diffusion of oxygen along a Σ7 (321)[-111] symmetrical tilt grain boundary in face-centered cubic copper / PBEsol (remark: the same calculation in r2SCAN missed its lab check) / ΔE_seg (reference: most stable solute site in bulk Cu, negative = segregation favored): -0.96 eV